Computed values

According to DFT-r2SCAN, Zr3TaAl2C2 (P3m1, no. 156) (+1.5% uniaxial strain along [0001]) has a V/N of 16.6 Å3/atom.